First-principles data

Compound	Theory	Remark	Thermodynamic threshold (T = 0 K) [eV]
gas-phase ion-pair formation e⁻ + La(vinyl)Cl2 → LaCl2⁺ + C2H3⁻ + e⁻	PBE0-D3(BJ)//ωB97X-D3(BJ)	not checked against measurements	8.74